bare Mo(110) slab, F atom (bonded to 3 Mo of the surface) of the adsorbed product of the step WF5* → WF4* + F* (earlier: WF6 dissociates at its bond to F), adsorbed at a surface density of 0.89 × 10¹⁴ per cm² by RPBE ΔSCF on r2SCAN+rVV10 geometries (remark: its lab check passed, but had no case like this; the product may have lower forms) → core-level F 1s binding energy (from the Fermi level, calibrated to one measured line) 684.60 eV
ZrO2 (polar orthorhombic, No. 29) doped with Y and Ta on 3.12% and 3.12% of the cation sites respectively, unstressed, disorder represented by a single Zr30YTaO64 quasirandom cell by r2SCAN+rVV10 (remark: not checked against measurements) → Hill bulk modulus 208 GPa, Hill shear modulus 108 GPa
bulk crystalline Ga2O3 (C2/m), etch reaction 1/2 Ga2O3(s) + 3 Hacnac(g) → Ga(acnac)3(g) + 1.5 H2O(g) (acnac = 4-iminopent-2-en-2-olate) by HSE06-D3(BJ)//r2SCAN+rVV10 (remark: only r2SCAN+rVV10 has a lab check's verdict) → overall reaction energy per atom removed 0.48 eV
transition state of the gas-phase protolysis Ir(acac)(CO)2 + CH3OH → Ir(CH3O)(CO)2 + Hacac, singlet path; Hacac: acetylacetone (enol), acac: acetylacetonate by ωB97X-D3(BJ) → H-O distance (forming bond) 0.99 Å, H-O Mayer bond order (forming bond) 0.83
Ta36Al54N10 in the amorphous state, from a melt-quench simulation by LDA on PBEsol geometries (remark: a learned potential made the glass) → density of states at the Fermi level 0.46 states/(eV atom)
second transition state in the aqueous oxidation of the Ge-Si bond of Ge(OH)2F-SiH3 (a cluster model of SiGe) by H2O2, 3 further explicit waters, etchant at 1 mol/L, multistep oxidation; at this point: Ge-Si breaks and H transfer by B3LYP-D4/C-PCM → Ge-Si distance (bond to the leaving group) 2.911 Å, magnitude of the imaginary frequency 400 cm-1
tetragonal Y-Au compound YAu2 (I4/mmm, no. 139) by r2SCAN + spin-orbit coupling + Boltzmann transport (remark: the same calculation in r2SCAN missed its lab check) → electron mean free path at 295 K, as ρλ over the phonon-limited resistivity (along a) 12.6 nm, electron mean free path at 295 K, as ρλ over the phonon-limited resistivity (along c) 13.9 nm, current-weighted electron mean free path at 295 K (along a) 13.6 nm, current-weighted electron mean free path at 295 K (along c) 14.6 nm
H–Ge(100)(2×1) with one Ge–H bond per dimer atom, band of the Ge-Cl stretch of Cl bonded to Ge (one mode per cell) at the reacting site after the step Ge-H* + HfCl4 → Ge-Cl* + HfHCl3, lateral cell size 1.3 nm² by rev-vdW-DF2 (remark: not checked against measurements; the product may have lower forms) → infrared intensity (per cell, field normal to the surface) 16 km/mol
amorphous oxide with a metal composition of In:Ga:Zn = 4:1:1, O atom (bonded to 2 In and 1 Ga; 2.50 Å from the defect) at an O vacancy holding one H (charge -1; as H on metal; the missing O was bonded to 3 In and 1 Ga; nearest metals In at 1.6 Å, In at 1.7 Å, In at 2.5 Å, In at 3.3 Å and In at 3.4 Å) by LAK on r2SCAN geometries (remark: such values missed their lab check; a learned potential made the glass; it may ionize in a larger cell; metals trap two of the electrons, and in HSE06 such forms are almost never as stable as charge +1) → quadrupole coupling C_Q of ¹⁷O 5.65 MHz
Ruddlesden-Popper Ca2ZrO4, (001) film at +2% biaxial strain, space group Pbca, the ideal Ruddlesden-Popper cell's axes a ≤ b by PBEsol on r2SCAN+rVV10 geometries (remark: not checked against measurements) → mean Born effective charge of Ca along a 2.31 e, mean Born effective charge of Ca along b 2.31 e, mean Born effective charge of Ca along c 2.51 e, mean Born effective charge of Zr along a 5.66 e, mean Born effective charge of Zr along b 5.66 e, mean Born effective charge of Zr along c 4.86 e
isolated system of one neutral tin atom and one neutral lead atom, lowest-energy state found, classical scattering from the repulsive branch, as a function of c.m. collision energy by scalar-relativistic CCSD(T) (remark: not checked against measurements) → momentum-transfer cross section (at 100 eV) 5.87 Å², momentum-transfer cross section (at 300 eV) 3.93 Å²
an isolated pair of neutral Sn and I atoms, lowest electronic state found, head-on collision, by centre-of-mass energy by scalar-relativistic LDA (remark: not checked against measurements) → distance of closest approach (at 1000 eV) 0.737 Å, distance of closest approach (at 3000 eV) 0.531 Å
freestanding Hf0.5Zr0.5O2 membrane with (011) faces and 8 cation layers, derived from the polar oIII polymorph (Pca2_1), polar c axis, alternating Hf and Zr planes, 1 O per 37 Å² cell on each surface replaced by 2 Cl apiece, surfaces labeled by the as-cut polarization by one-shot HSE06 on r2SCAN+rVV10 orbitals and geometries (remark: not checked against measurements; the film left that phase as it relaxed, and what it became depends on the search; rough, as the bare film leaves this phase) → energy change from the bare film (per O replaced by 2 Cl, taking up HCl and giving off H2O, negative if favorable) -1.441 eV
gas-phase dissociative ionization e⁻ + AuMe2(PMe3) → AuMe(PMe3)⁺ + CH3 + 2 e⁻ by B2GP-PLYP-D3(BJ)//ωB97X-D3(BJ) (remark: not checked against measurements) → thermochemical threshold energy at 0 K 7.89 eV
a stack of Al2O3/SiO2 on Si(001), interface 3, the second interface of SiO2 with Al2O3 by TASK (remark: one small model of the interface; the same calculation in HSE06 missed its lab check) → valence band offset (VBM of amorphous SiO2 less that of amorphous Al2O3) -0.54 eV, conduction band offset (CBM of amorphous Al2O3 less that of amorphous SiO2) -1.84 eV
Cl on O's site in amorphous InGaZnO4 (cooled at 270 K/ps), at an O site originally bonded to Ga at 1.84 Å, Zn at 2.05 Å, In at 2.14 Å, Zn at 2.18 Å by HSE06 (relaxed in HSE06) (remark: a learned potential made the glass; not checked against measurements; one site in one model) → reaction energy of filling the O vacancy (negative if favourable) (from ½Cl2, charge 0 when empty and +1 when filled, Fermi level at the conduction band minimum) -1.29 eV, reaction energy of filling the O vacancy (negative if favourable) (from ½Cl2, charge +2 when empty and +1 when filled, Fermi level at the conduction band minimum) -2.53 eV
gas-phase reaction e + BHCl → BCl + H⁺ + 2e by PBE0-D3(BJ)//ωB97X-D3(BJ) (remark: not checked against measurements) → thermochemical threshold energy at 0 K 16.51 eV
aqueous conversion of [Zn(C6H5O2)(H2O)4]⁺ (octahedral, singlet, ligand bound by 1 phenolic O and 1 phenolic OH, protonated at coordinated phenolic O) to [Zn(C6H5O2)(H2O)5]⁺ (octahedral, singlet, ligand bound by 1 phenolic O, protonated at phenolic O), balanced by liquid water; ligand, in any protonation state: catecholate by LC-ωPBE-D3(BJ)/SMD//B3LYP-D4 with no outer waters (remark: not checked against measurements) → standard Gibbs energy change at 25 °C 18.0 kJ/mol
α-cristobalite SiO2 (101) with silanol number α_OH = 4.9 nm⁻² (single silanols), C atom (in a molecule with no bond to the surface; bonded to H, N and C; one of 2 alike) of intact adsorbed pyridine, adsorbed at a surface density of 0.61 × 10¹⁴ per cm² by r2SCAN ΔSCF on r2SCAN+rVV10 geometries (remark: not checked against measurements) → core-level C 1s binding-energy shift (relative to C bonded to H, N and C in gaseous pyridine) 0.11 eV, initial-state part of the C 1s shift (relative to C bonded to H, N and C in gaseous pyridine) 0.85 eV, final-state (screening) part of the C 1s shift (relative to C bonded to H, N and C in gaseous pyridine) -0.74 eV
gas-phase dissociative ionization e⁻ + Si(SiMe3)Cl2 → Si(SiMe3)Cl⁺ + Cl + 2 e⁻ by B2GP-PLYP-D3(BJ)//ωB97X-D3(BJ) (remark: not checked against measurements) → thermochemical threshold energy at 0 K 11.03 eV
Ti3B4 (Immm), (011) top surface, current along [100], single crystal with fully diffuse surfaces by r2SCAN + a Boltzmann size-effect model (remark: not checked against measurements; its bulk resistivity comes from a calculation that missed its lab check) → square-wire resistivity at 295 K (5 nm wide) 19.5 μΩ cm, square-wire resistivity at 295 K (10 nm wide) 14.0 μΩ cm, square-wire resistivity at 295 K (20 nm wide) 11.1 μΩ cm
gaseous As(NH2)2⁺, singlet, cation of: diamidoarsenic by ωB97X-D3(BJ) → zero-point energy 1.456 eV, lowest harmonic wavenumber 306 cm-1, highest harmonic wavenumber 3671 cm-1
the gas-phase dissociative electron attachment e⁻ + AlMe(OMe)2 → Al(OMe)2⁻ + CH3 by CCSD(T)//ωB97X-D3(BJ) (remark: not checked against measurements) → thermochemical threshold energy at 0 K 2.08 eV
gas-phase reaction [MoOCl4]2 → 2 MoOCl4 by r2SCAN-D4//PBE0-D3(BJ) (remark: not checked against measurements) → dissociation enthalpy at 298 K 31.9 kJ/mol